Calculated properties

Calculations on C$_{8}$H$_{6}$Se$_{2}$ (space group P2$_{1}$/c) (at 2 GPa) with HSE06+D3 yield a volume of 11.0 Å³ per atom. With DFT (PBEsol), we obtain for Ti$_{3}$Pd$_{4}$ (space group I4/mmm) (remark: without LO-TO splitting) a highest zone-center phonon of 268 cm⁻¹. With SevenNet-l3i5 (machine-learned potential), we obtain for CoNi4 (space group R-3m) (-1.2% uniaxial strain along [0001]) a volume of 10.7 Å³ per atom. With r²SCAN+D3(BJ)-ATM, we obtain for HfTi$_{3}$O$_{8}$ (space group Immm) (+0.8% uniaxial strain along [100]) a volume of 10.9 Å³ per atom. With HSE12, we obtain for V2Pt2Se5Te3 (space group P3m1) a largest spin moment on one atom of 1.678 μB. Calculations on BaSrCa$_{2}$As$_{2}$O (space group I4mm) with HSE06 hybrid DFT yield an electron effective mass of 0.26 electron masses. Calculations on Cd$_{5}$ZnS$_{5}$Se (space group Cm) with DFT (PBEsol) yield an electron effective mass of 0.11 electron masses. Calculations on C$_{24}$H$_{56}$BiI$_{9}$N$_{4}$ (space group P$\bar{1}$) with DFT (PBEsol) (remark: doubtful: the cell isn't fully relaxed) yield a hole mass (harmonic mean over directions) of 3.285 m_e. With DFT-LDA, we obtain for Sn$_{2}$S (space group P6$_{3}$/mmc) a density of states within about 0.2 eV of the Fermi level of 0.366 states/eV per atom. With DFT-LDA, we obtain for Y$_{6}$FeSb$_{2}$ (space group P$\bar{6}$2m) a magnetic moment of 0.00 μB per atom. With HSE06 hybrid DFT, we obtain for Cs$_{2}$GaH$_{4}$F (space group P4/mmm) an onset of strong absorption (10 per μm) of 4.737 eV, a reflectance at 589 nm of 6.866 %, a refractive index at 589 nm of 1.710, an extinction coefficient at 589 nm of 0.000, a refractive index at 193 nm of 1.770 and an extinction coefficient at 193 nm of 0.589. Calculations on C$_{4}$H$_{12}$CuN$_{2}$O$_{4}$ (space group P2$_{1}$/c) (at 2 GPa) with mTASK (remark: doubtful: the run may have ended in a false, metastable or unconverged electronic or spin state) yield an electron effective mass of 5.59 electron masses. Calculations on TiCu$_{2}$ (space group Cmcm) with r2SCAN meta-GGA yield a computed band gap of 0.00 eV. With DFT-LDA, we obtain for YbZn2P2 (space group P-3m1) (remark: doubtful: the average over energy may be far from the value at the Fermi level itself, and can even change the other way) a density of states within about 0.2 eV of the Fermi level of 0.691 states/eV per atom. With HSE06 hybrid DFT, we obtain for Ge$_{4}$Sb$_{2}$Se$_{7}$ (space group R$\bar{3}$m) a computed smallest direct gap of 0.441 eV. Calculations on RbBrF (space group I4/mmm) (on the lattice of RbClF) with HSE06 hybrid DFT yield a computed band gap of 3.86 eV.